Computed values

1. La3AlO (Pm-3m, cubic), neutral aluminum vacancy, supercell size: 40 atoms, reference: pure elements: r2SCAN+SOC E_form 2.91 eV
2. NbTi5Si6 (Immm, orthorhombic), neutral carbon at an interstitial site, supercell size: 24 atoms, reference: pure elements: PET-MAD-S 1.6 (machine-learned potential) E_form 1.16 eV
3. ordered Mg0.5Cd0.5S0.75Te0.25 (Cmmm, orthorhombic), neutral sulfur vacancy (next to 2 Cd and 4 Mg), supercell size: 32 atoms, reference: pure elements: HSE06 (remark: doubtful: it includes the strain energy of another functional's geometry) E_form 3.14 eV
4. CaMgSc4O8 (R3m, rhombohedral), neutral scandium vacancy (6-fold site), supercell size: 28 atoms, reference: pure elements: PBEsol E_form 13.03 eV
5. Sn4PtS10 (P-3m1), neutral Pt-on-Sn antisite (site 2 of 2), 45-atom cell, from the pure elements: HSE06+D3(BJ) (remark: doubtful: it includes the strain energy of another functional's geometry) E_form 0.17 eV
6. AuCuSn2 (P-3m1, trigonal), neutral copper vacancy (next to 1 Au, 1 Cu and 6 Sn), supercell size: 36 atoms, reference: pure elements: r2SCAN+D3(BJ)-ATM E_form 0.35 eV
7. LaPd8Cu4 (C2/m, monoclinic), neutral palladium self-interstitial, supercell size: 26 atoms, reference: pure elements: r2SCAN E_form 2.11 eV
8. Li2CuRhO4 (P2/m), neutral Li vacancy (6-fold site), 32-atom cell, from the pure elements: r2SCAN+D3(BJ) E_form 3.78 eV
9. ScV3B8 (P6/mmm, hexagonal), neutral boron vacancy (site 2 of 2), supercell size: 48 atoms, reference: pure elements: r2SCAN+D3(BJ)-ATM E_form 1.21 eV
10. ordered ZnIn0.5Al1.5O4 (R-3m, rhombohedral), neutral aluminum antisite on the zinc site, supercell size: 28 atoms, reference: pure elements: MACE-MPA-0 (machine-learned potential) E_form -2.35 eV
11. USb2 (P4/nmm), neutral Sb interstitial, 24-atom cell, U-rich: PBEsol (remark: doubtful: the cell, or its vacuum, may be too small for this result) E_form 1.80 eV
12. Zr2PdSb3 (P-4m2, tetragonal), neutral palladium vacancy, supercell size: 24 atoms, reference: pure elements: PBEsol E_form 1.21 eV
13. Y6GaAs2Se3 (C2/m, monoclinic), neutral gallium antisite on the selenium site (site 1 of 2), supercell size: 36 atoms, reference: pure elements: PBEsol (remark: doubtful: it relaxed to a cell whose proportions differ from the given one's by over 8%) E_form 3.01 eV
14. V2RhPt (Cmmm), neutral Pt-on-Rh antisite, 32-atom cell, from the pure elements: r2SCAN+SOC E_form -0.46 eV
15. Cs2SnCl4Br2 (I4/mmm), neutral Cs interstitial, 36-atom cell, from the pure elements: r2SCAN+D3(BJ) (remark: doubtful: it includes the strain energy of another functional's geometry) E_form -0.73 eV
16. SrPtPoO6 (P312, trigonal), neutral oxygen vacancy, supercell size: 27 atoms, reference: pure elements: r2SCAN E_form 2.25 eV
17. Pd3Ni2 (C2/c, monoclinic), neutral palladium vacancy (next to 6 Ni and 6 Pd), 30-atom simulation cell, Pd-rich chemical potentials: HSE06 (remark: doubtful: it includes the strain energy of another functional's geometry) E_form 1.01 eV
18. Ti2SbTe2 (R-3m, rhombohedral), neutral antimony self-interstitial, supercell size: 35 atoms, reference: pure elements: rVV10 E_form 2.07 eV
19. IrCuIn4 (P4/mmm, tetragonal), neutral copper vacancy, supercell size: 24 atoms, reference: pure elements: r2SCAN+rVV10 E_form 0.39 eV
20. RhPtNiAl3 (P4mm, tetragonal), neutral aluminum antisite on the platinum site, supercell size: 24 atoms, reference: pure elements: LDA (remark: doubtful: it includes the strain energy of another functional's geometry) E_form 1.93 eV
21. PdAu9Ag2 (P4/mmm, tetragonal), neutral palladium antisite on the silver site, supercell size: 24 atoms, reference: pure elements: PET-OMat-S (machine-learned potential) E_form -0.17 eV
22. YAgS2 (P3m1, trigonal), neutral yttrium antisite on the silver site, supercell size: 36 atoms, reference: pure elements: PBEsol E_form -1.24 eV
23. Al4Ti2C5 (R-3m, rhombohedral), neutral titanium vacancy, supercell size: 33 atoms, reference: pure elements: OFR2 (remark: doubtful: it includes the strain energy of another functional's geometry) E_form 7.69 eV
24. GaAlBN3 (Cmc2_1, orthorhombic), neutral nitrogen self-interstitial, supercell size: 24 atoms, reference: pure elements: rSCAN (remark: doubtful: it includes the strain energy of another functional's geometry) E_form 2.61 eV